DFT results

crystal & case & functional & remark & result \\
\hline
bare Mo(110) & bis(ethylcyclopentadienyl)ruthenium adsorbed on a full inhibitor layer of (dimethylamino)trimethylsilane (bound by SiMe3(NMe2) → SiC5H14N* + ½ H2; 2.0 per nm²), 1.54 nm² cell & transition-state theory on r2SCAN+rVV10 & not checked against measurements; the adsorbed precursor has a lower state, perhaps behind a barrier; with estimated vibrations & molecular desorption activation energy from the local Arrhenius slope at 250 °C 0.67 eV; log₁₀ of the Arrhenius prefactor for desorption of the intact molecule, in s⁻¹, at 250 °C 18.2; 150 °C rate constant for desorption as the intact molecule, as log10(k/s⁻¹) 10.3; 250 °C rate constant for desorption as the intact molecule, as log10(k/s⁻¹) 11.8; 350 °C rate constant for desorption as the intact molecule, as log10(k/s⁻¹) 12.8 \\
a-SiO$_2$ (4.1 OH/nm²) & MoCl5 adsorbed on a full inhibitor layer of 1,3-dimethylimidazol-2-ylidene (bound by IMe + H* → C5H9N2*; 0.7 per nm²), cell footprint 1.45 nm² & transition-state theory on optB88-vdW//r2SCAN+rVV10 & not checked against measurements; one patch of a glass that a learned potential made; the slab has a lower form; with estimated vibrations & molecular desorption activation energy from the local Arrhenius slope at 400 °C 2.13 eV; 250 °C rate constant for desorption as the intact molecule, as log10(k/s⁻¹) -2.9; 400 °C rate constant for desorption as the intact molecule, as log10(k/s⁻¹) 1.7; 550 °C rate constant for desorption as the intact molecule, as log10(k/s⁻¹) 4.6 \\
a-Al$_2$O$_3$ (7.2 OH/nm²) & Mo(CO)6 adsorbed on a full inhibitor layer of methanethiol (bound by MeSH + OH* → CH3S* + H2O; 4.5 per nm²), less one molecule per cell,, cell footprint 1.11 nm² & transition-state theory on ωB97M-V//r2SCAN+rVV10 & not checked against measurements; one patch of a glass that a learned potential made; the slab has a lower form; with estimated vibrations & molecular desorption activation energy from the local Arrhenius slope at 250 °C 0.67 eV; 150 °C rate constant for desorption as the intact molecule, as log10(k/s⁻¹) 8.4; 250 °C rate constant for desorption as the intact molecule, as log10(k/s⁻¹) 9.9; 350 °C rate constant for desorption as the intact molecule, as log10(k/s⁻¹) 11.0 \\
amorphous Si3N4 with 4.3 NH2 and 4.3 NH per nm² & MoO2Cl2 adsorbed on a full inhibitor layer of phenol (bound by phenol → C6H5O* + H*; 1.7 per nm²), less one molecule per cell,, 1.16 nm² cell & transition-state theory on HSE06-D3(BJ)//r2SCAN+rVV10 & not checked against measurements; one patch of a glass that a learned potential made; the slab has a lower form; with estimated vibrations & molecular desorption activation energy from the local Arrhenius slope at 400 °C 1.65 eV; 250 °C rate constant for desorption as the intact molecule, as log10(k/s⁻¹) 2.7; 400 °C rate constant for desorption as the intact molecule, as log10(k/s⁻¹) 6.2; 550 °C rate constant for desorption as the intact molecule, as log10(k/s⁻¹) 8.5 \\
native cobalt oxide, modelled as wurtzite CoO(0001) with 5.7 bridging OH/nm² & tricarbonyl(trimethylenemethane)ruthenium adsorbed on a full inhibitor layer of acetic acid (bound by AcOH + OH* → C2H3O2* + H2O; 5.7 per nm²), less one molecule per cell,, cell footprint 1.40 nm² & transition-state theory on r2SCAN+rVV10 & not checked against measurements; with estimated vibrations & molecular desorption activation energy from the local Arrhenius slope at 250 °C 0.61 eV; log₁₀ of the Arrhenius prefactor for desorption of the intact molecule, in s⁻¹, at 250 °C 17.6; 150 °C rate constant for desorption as the intact molecule, as log10(k/s⁻¹) 10.3; 250 °C rate constant for desorption as the intact molecule, as log10(k/s⁻¹) 11.7; 350 °C rate constant for desorption as the intact molecule, as log10(k/s⁻¹) 12.6 \\
W(110) (clean surface) & MoCl5 adsorbed on a full inhibitor layer of hexanethiol (bound by HexSH → C6H13S* + ½ H2; 6.1 per nm²), less one molecule per cell,, cell footprint 1.48 nm² & transition-state theory on optB88-vdW//r2SCAN+rVV10 & not checked against measurements; each molecule is taken to wait as the bound ion; it binds more strongly between the inhibitors; the adsorbed precursor is ionized, so this holds only at about one per cell; the reference layer relaxed to a lower form; with estimated vibrations & molecular desorption activation energy from the local Arrhenius slope at 400 °C 1.66 eV; 250 °C rate constant for desorption as the intact molecule, as log10(k/s⁻¹) 0.9; 400 °C rate constant for desorption as the intact molecule, as log10(k/s⁻¹) 4.4; 550 °C rate constant for desorption as the intact molecule, as log10(k/s⁻¹) 6.7 \\
bare TiN(100) & bis(cyclopentadienyl)ruthenium adsorbed on a full inhibitor layer of butanethiol (bound by BuSH → C4H9S* + ½ H2; 5.6 per nm²), less one molecule per cell,, 1.78 nm² cell & transition-state theory on optB88-vdW//r2SCAN+rVV10 & not checked against measurements; the reference layer relaxed to a lower form; with estimated vibrations & molecular desorption activation energy from the local Arrhenius slope at 250 °C 0.55 eV; 150 °C rate constant for desorption as the intact molecule, as log10(k/s⁻¹) 9.7; 250 °C rate constant for desorption as the intact molecule, as log10(k/s⁻¹) 11.0; 350 °C rate constant for desorption as the intact molecule, as log10(k/s⁻¹) 11.8 \\
a-HfO$_2$ (6.7 OH/nm²) & HfCl4 adsorbed on a full inhibitor layer of benzenethiol (bound by PhSH + OH* → C6H5S* + H2O; 4.2 per nm²), less one molecule per cell,, cell footprint 1.19 nm² & transition-state theory on optB88-vdW//r2SCAN+rVV10 & not checked against measurements; one patch of a glass that a learned potential made; with estimated vibrations & molecular desorption activation energy from the local Arrhenius slope at 250 °C 1.16 eV; 150 °C rate constant for desorption as the intact molecule, as log10(k/s⁻¹) 4.8; 250 °C rate constant for desorption as the intact molecule, as log10(k/s⁻¹) 7.4; 350 °C rate constant for desorption as the intact molecule, as log10(k/s⁻¹) 9.2 \\
Cu(111) (clean surface) & RuO4 adsorbed on a full inhibitor layer of 2,2,6,6-tetramethyl-3,5-heptanedione (enol) (bound by Hthd → C11H19O2* + ½ H2; 1.3 per nm²), cell footprint 1.48 nm² & transition-state theory on rev-vdW-DF2//r2SCAN+rVV10 & not checked against measurements; the inhibitors move aside, over an unknown barrier; with estimated vibrations & molecular desorption activation energy from the local Arrhenius slope at 250 °C 2.98 eV; 150 °C rate constant for desorption as the intact molecule, as log10(k/s⁻¹) -18.5; 250 °C rate constant for desorption as the intact molecule, as log10(k/s⁻¹) -11.7; 350 °C rate constant for desorption as the intact molecule, as log10(k/s⁻¹) -7.1 \\
hydroxylated m-ZrO$_2$($\bar{1}$11) surface (4.5 bridging OH/nm²) & tricarbonyl(trimethylenemethane)ruthenium adsorbed on a full inhibitor layer of butanal (bound by butanal + H* → C4H9O*; 3.0 per nm²), cell footprint 1.33 nm² & transition-state theory on optB88-vdW//r2SCAN+rVV10 & not checked against measurements; with estimated vibrations & molecular desorption activation energy from the local Arrhenius slope at 250 °C 0.64 eV; 150 °C rate constant for desorption as the intact molecule, as log10(k/s⁻¹) 9.9; 250 °C rate constant for desorption as the intact molecule, as log10(k/s⁻¹) 11.4; 350 °C rate constant for desorption as the intact molecule, as log10(k/s⁻¹) 12.4 \\
W native oxide, modeled as a-WO$_3$ with 4.1 OH/nm² & H2O adsorbed on a full inhibitor layer of acetic acid (bound by AcOH + OH* → C2H3O2* + H2O; 3.4 per nm²), cell footprint 1.46 nm² & transition-state theory on optB88-vdW//r2SCAN+rVV10 & r2SCAN+rVV10 missed its lab check on layers' densities and losses; one patch of a glass that a learned potential made & molecular desorption activation energy from the local Arrhenius slope at 250 °C 0.76 eV; 150 °C rate constant for desorption as the intact molecule, as log10(k/s⁻¹) 7.7; 250 °C rate constant for desorption as the intact molecule, as log10(k/s⁻¹) 9.4; 350 °C rate constant for desorption as the intact molecule, as log10(k/s⁻¹) 10.6; 450 °C rate constant for desorption as the intact molecule, as log10(k/s⁻¹) 11.4 \\
Ru(0001) (clean surface) & tetrakis(tert-butoxo)hafnium adsorbed on a full inhibitor layer of 3-hexyne (bound by hexyne → C6H9* + ½ H2; 3.2 per nm²), cell footprint 1.57 nm² & transition-state theory on optB88-vdW//r2SCAN+rVV10 & not checked against measurements; with estimated vibrations & molecular desorption activation energy from the local Arrhenius slope at 250 °C 1.19 eV; 150 °C rate constant for desorption as the intact molecule, as log10(k/s⁻¹) 6.6; 250 °C rate constant for desorption as the intact molecule, as log10(k/s⁻¹) 9.4; 350 °C rate constant for desorption as the intact molecule, as log10(k/s⁻¹) 11.2 \\
Mo native oxide, modeled as a-MoO$_3$ with 4.1 OH/nm² & HfCl4 adsorbed on a full inhibitor layer of acetic acid (bound by AcOH + OH* → C2H3O2* + H2O; 4.1 per nm²), less one molecule per cell,, cell footprint 1.46 nm² & transition-state theory on ωB97M-V//r2SCAN+rVV10 & not checked against measurements; a better pose may have been missed; a structure isn't fully relaxed; one patch of a glass that a learned potential made; the reference layer relaxed to a lower form; with estimated vibrations & molecular desorption activation energy from the local Arrhenius slope at 250 °C 1.17 eV; 150 °C rate constant for desorption as the intact molecule, as log10(k/s⁻¹) 3.9; 250 °C rate constant for desorption as the intact molecule, as log10(k/s⁻¹) 6.5; 350 °C rate constant for desorption as the intact molecule, as log10(k/s⁻¹) 8.3 \\
a-Ta$_2$O$_5$ (4.7 OH/nm²) & tricarbonyl(trimethylenemethane)ruthenium adsorbed on a full inhibitor layer of butanethiol (bound by BuSH + OH* → C4H9S* + H2O; 3.1 per nm²), cell footprint 1.27 nm² & transition-state theory on HSE06-D3(BJ)//r2SCAN+rVV10 & not checked against measurements; one patch of a glass that a learned potential made; the slab has a lower form; with estimated vibrations & molecular desorption activation energy from the local Arrhenius slope at 250 °C 0.57 eV; 150 °C rate constant for desorption as the intact molecule, as log10(k/s⁻¹) 10.8; 250 °C rate constant for desorption as the intact molecule, as log10(k/s⁻¹) 12.1; 350 °C rate constant for desorption as the intact molecule, as log10(k/s⁻¹) 13.0 \\
amorphous TiO2 with 4.1 OH per nm² & H2 adsorbed on a full inhibitor layer of ethanol (bound by EtOH + OH* → C2H5O* + H2O; 4.1 per nm²), 1.46 nm² cell & transition-state theory on optB88-vdW//r2SCAN+rVV10 & r2SCAN+rVV10 missed its lab check on layers' densities and losses; one patch of a glass that a learned potential made & molecular desorption activation energy from the local Arrhenius slope at 250 °C 0.01 eV; 150 °C rate constant for desorption as the intact molecule, as log10(k/s⁻¹) 12.5; 250 °C rate constant for desorption as the intact molecule, as log10(k/s⁻¹) 12.5; 350 °C rate constant for desorption as the intact molecule, as log10(k/s⁻¹) 12.6; 450 °C rate constant for desorption as the intact molecule, as log10(k/s⁻¹) 12.5 \\